Simulation summary

- a shorted capacitor of tetragonal (P4mm) PbTiO3 (001) between Pt(001) electrodes, 17 cation planes thick, ending in PbO, fcc Pt strained to fit the film, single domain, with Ba in place of all the outermost cations at its top interface, polarized toward the top interface, planes counted from the interface that the polarization points away from: r²SCAN+rVV10 (remark: not checked against measurements) local cation–anion polar displacement normal to the interface at cation plane 1 0.40 angstrom, local cation–anion polar displacement normal to the interface at cation plane 2 0.23 angstrom, local cation–anion polar displacement normal to the interface at cation plane 3 0.34 angstrom, local cation–anion polar displacement normal to the interface at cation plane 4 0.26 angstrom, local cation–anion polar displacement normal to the interface at cation plane 5 0.33 angstrom, local cation–anion polar displacement normal to the interface at cation plane 6 0.26 angstrom